| crystal | space group | case | method | remark | electromigration wind-force coefficient K, Z*_wind × ρ, with j parallel to the jump vector (negative = force in the direction of electron flow) [uOhm cm] |
|---|---|---|---|---|---|
| aluminium | Fm-3m, cubic | Ga solute–vacancy exchange jump into a neighboring Al site, d = 2.83 Å, Δ(x, y, z) = (0, 0.5, 0.5) in fractional coordinates | LAK + a wind-force scattering model | the same calculation in r2SCAN missed its lab check | -128 |
| iridium | Fm-3m, cubic | Nb solute–vacancy exchange jump into a neighboring Ir site, d = 2.72 Å, Δ(x, y, z) = (0, 0.5, 0.5) in fractional coordinates | r2SCAN + a wind-force scattering model | this method missed its lab check; its sign is often wrong in transition metals | 131 |
| Au | Fm-3m | jump of one solute Sn atom into a neighboring Au vacancy, 2.92 Å jump with fractional vector 0, 0.5, 0.5 | r2SCAN + a wind-force scattering model | this method missed its lab check | -291 |
| columbium | Im-3m, cubic | Fe solute–vacancy exchange jump into a neighboring Nb site, d = 2.86 Å, Δ(x, y, z) = (0.5, 0.5, 0.5) in fractional coordinates | r2SCAN + a wind-force scattering model | this method missed its lab check; its sign is often wrong in transition metals | 76 |